Calculated properties

Within r2SCAN meta-GGA, the (100) surface plane of Mn-Cu compound MnCu7 [Fm-3m] is found to have a surface energy σ of 1.66 J m-2.
antimony monoiodide [C2/m] was studied in r²SCAN+rVV10, where its V/N equals 38.3 Å3/atom.
The (110) surface plane of aluminum vanadium oxide (AlV2O4) [Fd-3m] was studied in r2SCAN meta-GGA, where its workfunction equals 4.43 eV.
Within r2SCAN meta-GGA, AlB2-type yttrium disilicide is found to have a heat of formation of -0.55 eV per atom.
Within r²SCAN+rVV10, the (010) surface plane of Cd3Se2S [Cc] is found to have a valence band maximum below the vacuum level of 6.04 eV.
antiperovskite lithium oxide bromide [Pm-3m] was studied in r2SCAN meta-GGA, where its theoretical density equals 3.14 g/cm³, its decomposition energy (negative if stable) equals 40 meV/atom and its cohesive energy (E_coh) equals 3.63 eV per atom.
Within r2SCAN meta-GGA, the Ca-Au-Bi compound CaAu6Bi2 [P3m1] is found to have a heat of formation of -0.28 eV per atom.
the Rh-Cu compound RhCu8 [I4/mmm] was studied in the RPA on the bulk modulus (on r²SCAN's orbitals), where its B_RPA equals 153 GPa.
Within r2SCAN meta-GGA, titanium niobium gold carbide (Ti3NbAu2C2) [P3m1] is found to have a heat of formation of -0.67 eV per atom.
iron vanadium oxide (FeV2O6) [C2/c] was studied in r²SCAN+U, where its total magnetic moment per atom equals 0.00 Bohr magnetons per atom.
Within PBEsol+DMFT at 600 K with a fixed double counting, Pd3Bi2S2 [I213] is found to have a percentage of magnetic-ion-derived states at the poorer edge of the DMFT gap Eg, reported as 0 if Eg is zero or set by a wide band of 0.00 %.
manganese tin oxide (Mn2Sn3O8) [P6_3mc] was studied in r2SCAN meta-GGA, where its V/N equals 12.7 Å3/atom.